Computed values

1. UB<sub>12</sub>H<sub>12</sub> (P31c, no. 159): DFT-r2SCAN electron DOS effective mass 11 mₑ, N<sub>c</sub> at 300 K 9.3e+20 cm⁻³, energy difference from the first conduction band to the next with the same spin 0.00 eV, hole effective mass 11 mₑ, valence band DOS mass 9.9 mₑ, valence-band effective DOS at 300 K 7.8e+20 cm⁻³
2. yttrium gallium chloride YGaCl<sub>4</sub> (C2/c, no. 15): r2SCAN+rVV10 electron DOS effective mass 2.2 mₑ, N<sub>c</sub> at 300 K 8.4e+19 cm⁻³, energy separation between the two lowest conduction bands 0.00 eV, hole effective mass 4.6 mₑ, valence band DOS mass 6.0 mₑ, valence-band effective DOS at 300 K 3.7e+20 cm⁻³
3. Rb3Dy2TmS6 (C2/m): r2SCAN+rVV10 electron DOS effective mass 1.3 mₑ, N<sub>c</sub> at 300 K 3.8e+19 cm⁻³, energy separation between the two lowest conduction bands 0.51 eV, hole effective mass 0.89 mₑ, valence band DOS mass 1.7 mₑ, valence-band effective DOS at 300 K 5.8e+19 cm⁻³
4. lacroixite (NaAl(PO<sub>4</sub>)F): DFT-r2SCAN electron DOS effective mass 0.48 mₑ, N<sub>c</sub> at 300 K 8.4e+18 cm⁻³, energy separation between the two lowest conduction bands 2.81 eV, hole effective mass 3.7 mₑ, valence band DOS mass 3.8 mₑ, valence-band effective DOS at 300 K 1.9e+20 cm⁻³
5. LaAs<sub>3</sub>S<sub>6</sub> (P2<sub>1</sub>/m, no. 11): r2SCAN+rVV10 electron DOS effective mass 1.9 mₑ, N<sub>c</sub> at 300 K 6.8e+19 cm⁻³, energy separation between the two lowest conduction bands 0.16 eV, hole effective mass 1.9 mₑ, valence band DOS mass 2.9 mₑ, valence-band effective DOS at 300 K 1.2e+20 cm⁻³
6. C<sub>12</sub>H<sub>11</sub>BrN<sub>2</sub>O<sub>2</sub> (P-1, no. 2): r2SCAN+rVV10 electron DOS effective mass 3.2 mₑ, N<sub>c</sub> at 300 K 1.4e+20 cm⁻³, energy separation between the two lowest conduction bands 0.23 eV, hole effective mass 4.9 mₑ, valence band DOS mass 7.6 mₑ, valence-band effective DOS at 300 K 5.2e+20 cm⁻³
7. NaTlIn2Br8 (R32): r2SCAN+rVV10 electron DOS effective mass 0.67 mₑ, N<sub>c</sub> at 300 K 1.4e+19 cm⁻³, energy separation between the two lowest conduction bands 0.37 eV, hole effective mass 2.5 mₑ, valence band DOS mass 2.9 mₑ, valence-band effective DOS at 300 K 1.3e+20 cm⁻³
8. potassium lanthanum yttrium sulfide K<sub>4</sub>La<sub>3</sub>YS<sub>8</sub> (R-3m, no. 166): r2SCAN+rVV10 electron DOS effective mass 0.74 mₑ, N<sub>c</sub> at 300 K 1.6e+19 cm⁻³, energy separation between the two lowest conduction bands 0.06 eV, hole effective mass 1.4 mₑ, valence band DOS mass 2.4 mₑ, valence-band effective DOS at 300 K 9.2e+19 cm⁻³